Computed values

Ga vacancy near the interface of Al2O3 on GaN(0001), 0.8 Å into the GaN from interface 1, the Ga face, (0001), of GaN against Al2O3, at a site bonded to 3 N + 1 O by HSE (remark: one site in one model; the defect moves or rebonds away from this site) → net spin magnetic moment in charge state +1 2 μB, R_min(N-N) across the vacancy (charge +1) 1.33 Å, largest atomic Hirshfeld spin population, on N, charge state +1 1.33 μB
a regular Si-Si bond with added F near the interface of SiO2 on Si(001) (model 3), 1.6 Å into the Si from interface 1 by HSE (remark: one site in one model; the passivant doesn't stay bonded at the defect; the defect moves or rebonds away from this site) → net spin magnetic moment in charge state +1 0.00 μB, nearest-neighbour distance of the F atom (F–Si), q = +1 1.601 Å, IAO charge of the F atom, charge state +1 -0.54 e
an O vacancy with added 2 F near the interface of amorphous SiO2 on amorphous InGaZnO4, 1.3 Å into the amorphous InGaZnO4 from interface 1 by HSE (remark: one site in one model) → net spin magnetic moment in charge state 0 0.00 μB
substitutional Ga on the B site next to V_N in suspended monolayer h-BN by HSE (remark: such sites, shapes and spins missed their lab check) → N_↑ − N_↓ (q = +1) 0.0 μB, separation between the Ga atom and its closest neighbour, N, for q = +1 1.79 Å, Ga Bader charge, charge state +1 1.12 e, N_↑ − N_↓ (q = 0) 1 μB, separation between the Ga atom and its closest neighbour, N, for q = 0 1.84 Å, Ga Bader charge, charge state 0 1.15 e
an O vacancy with added NH near the interface of amorphous HfO2 on amorphous In2O3, 1.3 Å into the amorphous In2O3 from interface 1 by HSE (remark: one site in one model) → net spin magnetic moment in charge state 0 0.00 μB
oxygen vacancy with incorporated sulfur near the interface between amorphous Al2O3 and the amorphous InGaZnO4 beneath it, 0.6 Å into the amorphous Al2O3 from interface 1 by HSE (remark: one site in one model; the passivant doesn't stay bonded at the defect) → net spin magnetic moment in charge state +3 1 μB, nearest-neighbour distance of the S atom (S–O), q = +3 1.617 Å, IAO charge of the S atom, charge state +3 0.53 e, largest atomic Hirshfeld spin population, on S, charge state +3 0.62 μB
vacant O site near the interface of SiO2 on 4H-SiC (0001) and (000-1), 0.9 Å into the amorphous SiO2 from interface 1, the Si face, (0001), of 4H-SiC against SiO2, at a site bonded to 2 Si by HSE (remark: one site in one model) → net spin magnetic moment in charge state 0 0.00 μB, R_min(Si-Si) across the vacancy (charge 0) 2.61 Å
N vacancy with added 2 H near the interface of SiO2 on GaN(1-100), 0.5 Å into the GaN from interface 1 by HSE (remark: one site in one model; the defect moves or rebonds away from this site) → net spin magnetic moment in charge state +1 0.00 μB
oxygen vacancy with incorporated hydrogen near the interface between amorphous Al2O3 and the amorphous InGaZn4O7 beneath it, 0.7 Å into the amorphous Al2O3 from interface 1 by HSE (remark: one site in one model; the passivant doesn't stay bonded at the defect; its depth differs with its charge) → net spin magnetic moment in charge state +2 1 μB, nearest-neighbour distance of the H atom (H–O), q = +2 1.014 Å, IAO charge of the H atom, charge state +2 0.40 e, largest atomic Hirshfeld spin population, on Al, charge state +2 0.31 μB
oxygen vacancy with incorporated nitrogen near the interface between amorphous HfO2 and the amorphous InGaZn4O7 beneath it, 0.6 Å into the amorphous InGaZn4O7 from interface 1 by HSE (remark: one site in one model; its depth differs with its charge) → net spin magnetic moment in charge state +2 1 μB, nearest-neighbour distance of the N atom (N–O), q = +2 1.36 Å, IAO charge of the N atom, charge state +2 -0.31 e, largest atomic Hirshfeld spin population, on N, charge state +2 0.66 μB
one H atom on free-standing monolayer h-BN with a divacancy, at the transition state for passing through by r2SCAN+rVV10 → total magnetization 1 μB
V_O defect in the interface region of a-Al2O3 on a-SiO2, 3.1 Å into the amorphous SiO2 from interface 1, at a site bonded to 2 Si by HSE (remark: one site in one model) → net spin magnetic moment in charge state +2 0.00 μB, R_min(Si-Si) across the vacancy (charge +2) 4.78 Å